DFT results

With HSE06, we obtain for Au2In2CuSb (#160) a theoretical electronic band gap of 0.00 eV.
With MS1, we obtain for CoPt3O6 (#65) (P = 2 GPa) (remark: not the ground state) a theoretical electronic band gap of 0.21 eV.
With r2SCAN+D3(BJ), we obtain for alpha-RbN3 (I4/mcm) a theoretical electronic band gap of 4.74 eV.
Calculations on CsAuF6 (R-3) (-3% biaxial strain in the (10-10) plane) with r2SCAN yield a theoretical electronic band gap of 2.90 eV.
Calculations on ScY2N3 (#71) with HSE06 yield a theoretical electronic band gap of 1.04 eV.
With HSE06, we obtain for MgAgCl3 (#148) a theoretical electronic band gap of 4.55 eV.
With HSE06, we obtain for KAgSiF6 (#149) (at the lattice parameters of RbAgSiF6) a theoretical electronic band gap of 5.33 eV.
Calculations on TaWMo2N4 (#164) (P = 12 GPa) with PBEsol+DMFT yield a theoretical electronic band gap of 0.00 eV.
Calculations on GeSn2 (P3m1) (+4.5% uniaxial strain along [0001]) with HSE06 yield a theoretical electronic band gap of 0.00 eV.
Calculations on CaAuZn2Si (#107) (ε = -3.6% along [100], all other strain components zero) with HISS yield a theoretical electronic band gap of 0.00 eV.
Calculations on Ca2InGaN2 (#99) (P = 9 GPa) with vdW-DF3-opt1 yield a theoretical electronic band gap of 0.00 eV.
Calculations on CdHgZnSe3 (#25) with PBEsol (remark: doubtful: the gap is so narrow that the bands may be crossed or inverted) yield a theoretical electronic band gap of 0.05 eV.
Calculations on Mg2CdZn2O5 (#160) with HSEsol+SOC yield a theoretical electronic band gap of 2.12 eV.
Calculations on Cd2Sn2As3Sb (C2) with optB88-vdW yield a theoretical electronic band gap of 0.00 eV.
Calculations on Cs4HgP2 (R-3m) with MS2 yield a theoretical electronic band gap of 1.13 eV.
Calculations on Sr2Ca2Ru4SiGe3 (#107) (+0.8% equibiaxial strain in (001)) with HSE06 yield a theoretical electronic band gap of 0.00 eV.